First-principles data

formula, symmetry, theory, theoretical lowest direct bandgap [eV]
LaHBr₂, R3m, SCAN, 4.348